Simulation summary

| formula | system | theory | remark | result |
|---|---|---|---|---|
| Ti(N(CH3)2)3Cp adsorbed on Si-terminated C54-TiSi2(111) precovered with 3.3 N(CH3)2 per nm² | surface cell area 1.82 nm² | r2SCAN+rVV10//rev-vdW-DF2 | the same calculation in rev-vdW-DF2 missed its lab check on clean surfaces | formation energy (against Ti(N(CH3)2)3Cp(g)) -0.76 eV |
| the reaction HCOOH* → CHOH* + O* on Rh(211) precovered with 1.7 acac per nm² | 1.78 nm² cell, acac: acetylacetonate | optB88-vdW//rev-vdW-DF2 | the same calculation in rev-vdW-DF2 missed its lab check on clean surfaces' barriers | activation barrier from the adsorbed reactant 0.99 eV; reverse activation barrier from the separately adsorbed products 1.19 eV |